First-principles data

We ran PBEsol on HSE06 geometries on a strontium-for-hafnium substitution in m-hafnium oxide (charge -1, spin 1/2, about C1 symmetry, nucleus: Hf with 7 O at 2.02 to 2.43 Å, 2.02 Å from the atom with the most spin) (remark: this charge is never the stable one; the isotropic part lacks core polarization) and found that its isotropic component of the ¹⁷⁷Hf hyperfine tensor is -16.7 MHz and its ¹⁷⁷Hf dipolar HFC A_dip (A∥ = A_iso + 2A_dip) is -0.70 MHz.

When the ligand transfer O* + SiF4 → O-SiF3* + F*, which hands F to a top Mg atom (originally bonded to 5 O) on clean MgO(100) (1.41 nm² supercell) is calculated with r2SCAN+rVV10, the ZPE correction to E_ads before reaction is 0.04 eV.

We ran rev-vdW-DF2 on TiBr4 on H-precovered (8.8 nm⁻²) Al-terminated γ-TiAl(110) (supercell area of 1.37 nm²) and found that its adsorbate net charge from Bader charge analysis is -1.58 e, its change in surface work function after adsorption is 0.77 eV and its highest harmonic vibrational frequency of the adsorbate is 242 1/cm.

We ran r2SCAN+rVV10 on the reaction Al-O + H2 → Al-H + H-O of one molecule with one Al-O bond in non-crystalline LaAlO3 (scission of one typical 1.81 Å bond, first shell of attacked Al: 5 O, of departing O: 2 Al + 1 La, O-centered angles involving this bond 114° and 125°) (remark: this method missed its lab check on reaction energies; a learned potential made the glass; other bonds change too; the search is unsure in glasses with a metal; the attacked bond doesn't fully break) and found that its Gibbs free energy of reaction at 25 °C with each gas at 1 bar is 2.15 eV, its Gibbs free energy of reaction at 400 °C with each gas at 1 bar is 2.67 eV and its Gibbs free energy of reaction at 900 °C with each gas at 1 bar is 3.38 eV.

We ran rev-vdW-DF2//r2SCAN+rVV10 on the removal of one surface atom as SiH3(g) on 4H polytype SiC(11-20), adsorbed H coverage 29.8 nm⁻² on the initially clean surface (1.07 nm² supercell) (remark: not checked against measurements; a rebuilt layer, which a real surface needn't reach; an upper bound) and found that its removal energy at the easiest site found, with any ligands taken from the surface is 3.87 eV.

When TS-1 of Si-Si bond breaking by the F⁻ anion in the silicon model cluster SiH2(SiH3)-SiH3 in aqueous solution (4 further explicit waters, etchant at 1 mol/L, associative path; at this point: Si-F forms) is calculated with B3LYP-D4/C-PCM, the length of the Si–Si bond to the leaving group is 2.396 Å, the magnitude of the imaginary vibrational frequency is 98 1/cm, the length of the forming Si–F bond is 2.202 Å and the angle between the forming bond and the leaving-group bond is 179 °.

When the AlHI* → AlH* + I* step on the (101) face of Al/Cu-terminated θ-CuAl2 is calculated with RPBE//rev-vdW-DF2, the activation barrier relative to the adsorbed reactant is 0.37 eV.

We ran r2SCAN+rVV10 on the reaction Si-CH3 + HBr → Si-Br + CH4 of one molecule with one Si-CH3 bond in low-k organosilicate glass (SiCOH) with a 1:3 CH3:Si ratio (Si30C10O55H30 supercell) (in the cleavage product of one 1.84 Å bond selected for a low-lying TS, attacked Si originally coordinated to 3 O and 1 C, departing C to 3 H and 1 Si at 111°, 111° and 111° relative to that bond) (remark: the glass is a bond-switching model) and found that its Bader charge on the attacked Si atom is 3.16 e and its Bader charge q of the Br from the incoming molecule is -0.71 e.

When Br-covered (0.6 per nm²) rearranged C54-TiSi2(001), starting from the bare surface (1.57 nm² supercell) is calculated with r2SCAN+rVV10 (remark: a rebuilt layer, which a real surface needn't reach), the Q_Bader (mean) of added Br bound to 2 Ti is -0.67 e and the d(Br-Ti), mean for added Br bonded to 2 Ti is 2.602 Å.

When monoclinic ZrO2 (P21/c) (εxx = εyy = +2% referred to the polar phase's (011) plane, this phase's own lowest-energy orientation) is calculated with DFT-PBEsol (remark: not checked against measurements), the energy above the polar Pca2_1 film is 13.9 meV per formula unit.

When solid Ce(dmap)4 (molecular crystal, space group P6122, 6 formula units per primitive cell) is calculated with r2SCAN+rVV10//rev-vdW-DF2 (remark: the same calculation in rev-vdW-DF2 missed its lab check on differences between like compounds), the sublimation energy at 0 K without ZPE is 139.2 kJ mol⁻¹ and the ΔH_sub(298 K) estimated as ΔE_static − 2RT is 134.3 kJ mol⁻¹.

We ran DFT-HSE06 on an O vacancy with added 2 H near the interface of amorphous SiO2 on β-Ga2O3(-201) (1.0 Å into the β-Ga2O3 from interface 1) (remark: one site in one model; the passivant doesn't stay bonded at the defect; this method missed its lab check) and found that its isotropic 69Ga hyperfine parameter at the most spin-polarized atom in charge state +3 is 1633.1 MHz.